First-principles data

crystal & space group & method & E_f [eV atom⁻¹] \\
\hline
LiGaAl₂As₂Se₂ & P4̄m2 & r2SCAN & -0.89 \\
YRhWO₆ & P2₁ & r2SCAN & -2.39 \\
MnFeAl & P6₃/mmc & r2SCAN & -0.17 \\
Na₆Li₂Co₅MnW₆O₂₈ & Cm & r2SCAN+U & -1.99 \\